Cu2GaFeO4 [P-6m2], +0.75% shear strain between [1-100] and [0001] by SevenNet-0 (machine-learned potential) → energy relative to the unstrained cell 0.038 meV/atom, shear stress 0.140 GPa
elpasolite cesium sodium scandium chloride, +2% biaxial strain in the (001) plane by r2SCAN → energy relative to the unstrained cell 3.303 meV/atom, mean in-plane stress, positive in tension 0.860 GPa